Hg2USe2 (space group C2/m) by r2SCAN+rVV10 → imaginary dielectric function ε_2 (interband only) at 3 eV 9.8, imaginary dielectric function ε_2 (interband only) at 5 eV 8.0
HfTiZnAl (space group P4mm) by r2SCAN → imaginary dielectric function ε_2 (interband only) at 0.5 eV 66, imaginary dielectric function ε_2 (interband only) at 0.75 eV 62, imaginary dielectric function ε_2 (interband only) at 1 eV 37, imaginary dielectric function ε_2 (interband only) at 1.25 eV 26, imaginary dielectric function ε_2 (interband only) at 1.5 eV 22, imaginary dielectric function ε_2 (interband only) at 2 eV 19
SiTi5 (space group P-62m) by r2SCAN → imaginary dielectric function ε_2 (interband only) at 0.5 eV 36, imaginary dielectric function ε_2 (interband only) at 0.75 eV 58, imaginary dielectric function ε_2 (interband only) at 1 eV 53, imaginary dielectric function ε_2 (interband only) at 1.25 eV 30, imaginary dielectric function ε_2 (interband only) at 1.5 eV 33, imaginary dielectric function ε_2 (interband only) at 2 eV 24
Cu2HfNbSn4 (space group P4mm) by r2SCAN → imaginary dielectric function ε_2 (interband only) at 3 eV 19, imaginary dielectric function ε_2 (interband only) at 5 eV 13
Al2AuZr2 (space group P4/mbm) by r2SCAN → imaginary dielectric function ε_2 (interband only) at 3 eV 14, imaginary dielectric function ε_2 (interband only) at 5 eV 11
Al3EuGa (space group I4mm) by r2SCAN → imaginary dielectric function ε_2 (interband only) at 0.5 eV 58, imaginary dielectric function ε_2 (interband only) at 0.75 eV 35, imaginary dielectric function ε_2 (interband only) at 1 eV 32, imaginary dielectric function ε_2 (interband only) at 1.25 eV 27, imaginary dielectric function ε_2 (interband only) at 1.5 eV 25, imaginary dielectric function ε_2 (interband only) at 2 eV 25
SrAlSb (space group Pnma) by r2SCAN+rVV10 → imaginary dielectric function ε_2 (interband only) at 0.5 eV 9.4, imaginary dielectric function ε_2 (interband only) at 0.75 eV 4.1, imaginary dielectric function ε_2 (interband only) at 1 eV 3.3, imaginary dielectric function ε_2 (interband only) at 1.25 eV 3.5, imaginary dielectric function ε_2 (interband only) at 1.5 eV 5.6, imaginary dielectric function ε_2 (interband only) at 2 eV 19
LaCdTl (space group P63/mmc) by r2SCAN → imaginary dielectric function ε_2 (interband only) at 0.5 eV 64, imaginary dielectric function ε_2 (interband only) at 0.75 eV 32, imaginary dielectric function ε_2 (interband only) at 1 eV 32, imaginary dielectric function ε_2 (interband only) at 1.25 eV 28, imaginary dielectric function ε_2 (interband only) at 1.5 eV 25, imaginary dielectric function ε_2 (interband only) at 2 eV 20
CuRh3Zr2 (space group P-3m1) by r2SCAN → imaginary dielectric function ε_2 (interband only) at 3 eV 19, imaginary dielectric function ε_2 (interband only) at 5 eV 13
Al3CoGe2Mg3 (space group P-62m) by r2SCAN → imaginary dielectric function ε_2 (interband only) at 0.5 eV 17, imaginary dielectric function ε_2 (interband only) at 0.75 eV 8.4, imaginary dielectric function ε_2 (interband only) at 1 eV 7.3, imaginary dielectric function ε_2 (interband only) at 1.25 eV 8.5, imaginary dielectric function ε_2 (interband only) at 1.5 eV 22, imaginary dielectric function ε_2 (interband only) at 2 eV 29
Co4InMg (space group F-43m) by r2SCAN → imaginary dielectric function ε_2 (interband only) at 3 eV 9.2, imaginary dielectric function ε_2 (interband only) at 5 eV 8.1
BiPd9Zr2 (space group P4/mmm) by r2SCAN → imaginary dielectric function ε_2 (interband only) at 3 eV 16, imaginary dielectric function ε_2 (interband only) at 5 eV 8.0
BNb4Te5 (space group C2/m) by r2SCAN → imaginary dielectric function ε_2 (interband only) at 0.5 eV 24, imaginary dielectric function ε_2 (interband only) at 0.75 eV 19, imaginary dielectric function ε_2 (interband only) at 1 eV 20, imaginary dielectric function ε_2 (interband only) at 1.25 eV 23, imaginary dielectric function ε_2 (interband only) at 1.5 eV 17, imaginary dielectric function ε_2 (interband only) at 2 eV 12
Cu4PdSb3Sr2 (space group P-4m2) by r2SCAN → imaginary dielectric function ε_2 (interband only) at 3 eV 12, imaginary dielectric function ε_2 (interband only) at 5 eV 7.1
Al5LaNi (space group P4/mmm) by r2SCAN → imaginary dielectric function ε_2 (interband only) at 0.5 eV 22, imaginary dielectric function ε_2 (interband only) at 0.75 eV 24, imaginary dielectric function ε_2 (interband only) at 1 eV 28, imaginary dielectric function ε_2 (interband only) at 1.25 eV 26, imaginary dielectric function ε_2 (interband only) at 1.5 eV 20, imaginary dielectric function ε_2 (interband only) at 2 eV 22
Co3Si (space group P63/mmc) by r2SCAN → imaginary dielectric function ε_2 (interband only) at 3 eV 13, imaginary dielectric function ε_2 (interband only) at 5 eV 6.7
1T-PdSe2 (space group P-3m1) by r2SCAN+rVV10 → imaginary dielectric function ε_2 (interband only) at 3 eV 8.5, imaginary dielectric function ε_2 (interband only) at 5 eV 2.4
Au5BaGa3 (space group Cmcm) by r2SCAN → imaginary dielectric function ε_2 (interband only) at 3 eV 8.4, imaginary dielectric function ε_2 (interband only) at 5 eV 5.5
Al2Pt2Ti (space group Pmmn) by r2SCAN → imaginary dielectric function ε_2 (interband only) at 3 eV 13, imaginary dielectric function ε_2 (interband only) at 5 eV 10
In2NiRh4Zn (space group P4/mmm) by r2SCAN → imaginary dielectric function ε_2 (interband only) at 3 eV 11, imaginary dielectric function ε_2 (interband only) at 5 eV 5.0
Au4Ba2Ge3Pd (space group P-4m2) by r2SCAN → imaginary dielectric function ε_2 (interband only) at 0.5 eV 66, imaginary dielectric function ε_2 (interband only) at 0.75 eV 32, imaginary dielectric function ε_2 (interband only) at 1 eV 24, imaginary dielectric function ε_2 (interband only) at 1.25 eV 15, imaginary dielectric function ε_2 (interband only) at 1.5 eV 14, imaginary dielectric function ε_2 (interband only) at 2 eV 19
Ca2Ir2Zn3 (space group C2/m) by r2SCAN → imaginary dielectric function ε_2 (interband only) at 0.5 eV 79, imaginary dielectric function ε_2 (interband only) at 0.75 eV 55, imaginary dielectric function ε_2 (interband only) at 1 eV 30, imaginary dielectric function ε_2 (interband only) at 1.25 eV 23, imaginary dielectric function ε_2 (interband only) at 1.5 eV 22, imaginary dielectric function ε_2 (interband only) at 2 eV 13
BiNi2S (space group Pmma) by r2SCAN+rVV10 → imaginary dielectric function ε_2 (interband only) at 3 eV 10, imaginary dielectric function ε_2 (interband only) at 5 eV 7.7
In2Pd4Zr3 (space group P-3m1) by r2SCAN → imaginary dielectric function ε_2 (interband only) at 3 eV 14, imaginary dielectric function ε_2 (interband only) at 5 eV 9.7
AlSnV6 (space group Pm-3) by r2SCAN → imaginary dielectric function ε_2 (interband only) at 0.5 eV 60, imaginary dielectric function ε_2 (interband only) at 0.75 eV 50, imaginary dielectric function ε_2 (interband only) at 1 eV 41, imaginary dielectric function ε_2 (interband only) at 1.25 eV 34, imaginary dielectric function ε_2 (interband only) at 1.5 eV 27, imaginary dielectric function ε_2 (interband only) at 2 eV 27
Pd4Zn3Al2 (space group C2/m) by r2SCAN → imaginary dielectric function ε_2 (interband only) at 3 eV 8.2, imaginary dielectric function ε_2 (interband only) at 5 eV 7.4
Cu2PdPt3 (space group P-3m1) by r2SCAN → imaginary dielectric function ε_2 (interband only) at 0.5 eV 109, imaginary dielectric function ε_2 (interband only) at 0.75 eV 67, imaginary dielectric function ε_2 (interband only) at 1 eV 38, imaginary dielectric function ε_2 (interband only) at 1.25 eV 29, imaginary dielectric function ε_2 (interband only) at 1.5 eV 24, imaginary dielectric function ε_2 (interband only) at 2 eV 18
Ca4Cu2Ag5 (space group P2/m) by r2SCAN → imaginary dielectric function ε_2 (interband only) at 0.5 eV 100, imaginary dielectric function ε_2 (interband only) at 0.75 eV 36, imaginary dielectric function ε_2 (interband only) at 1 eV 20, imaginary dielectric function ε_2 (interband only) at 1.25 eV 19, imaginary dielectric function ε_2 (interband only) at 1.5 eV 19, imaginary dielectric function ε_2 (interband only) at 2 eV 9.7
PS3Sc4 (space group I4/mmm) by r2SCAN → imaginary dielectric function ε_2 (interband only) at 3 eV 3.4, imaginary dielectric function ε_2 (interband only) at 5 eV 6.7
Ca2AuN (space group Cmcm) by r2SCAN → imaginary dielectric function ε_2 (interband only) at 3 eV 7.3, imaginary dielectric function ε_2 (interband only) at 5 eV 4.6
Cu6Zn6Zr (space group Immm) by r2SCAN → imaginary dielectric function ε_2 (interband only) at 3 eV 10, imaginary dielectric function ε_2 (interband only) at 5 eV 6.9
YbZnSn (space group P63mc) by r2SCAN → imaginary dielectric function ε_2 (interband only) at 3 eV 16, imaginary dielectric function ε_2 (interband only) at 5 eV 6.2